According to transition-state theory on optB88-vdW//r2SCAN+rVV10, the reaction O-H* + SiMe3(NMe2) → O-SiMe3* + HNMe2 (SiMe3(NMe2) = (dimethylamino)trimethylsilane) on amorphous TiO2 with 4.1 OH per nm² (1.46 nm² cell, gas at 10 Pa) (remark: not checked against measurements; one patch of a glass that a learned potential made) has a log10 of the first-order rate constant for desorption of the gaseous product in s⁻¹ at 250 °C of 12.6.
According to optB88-vdW on rev-vdW-DF2 geometries, an ordered monolayer of the aminosilane C8H21NSi (O-H* + R-SiMe2(NMe2) → O-SiMe2R* + HNMe2, R = butyl) on hydroxylated α-Al$_2$O$_3$(0001) (15.3 bridging OH/nm²) (coverage 2.56 molecules nm⁻², 2 per surface cell) (remark: this kind of calculation missed its lab check; such changes were mostly too negative) has a change in work function after coating, taken as the vacuum-level step with band bending neglected of 0.33 eV.